Simulation summary

Crystal & Space group & Theory & net magnetization [μ_B/atom] \\
\hline
trigonal NbVC & P3m1 & DFT (r2SCAN) & 0.00 \\
monoclinic CaMg$_7$Zn$_{16}$As$_{16}$ & C2/m & B3LYP & 0.00 \\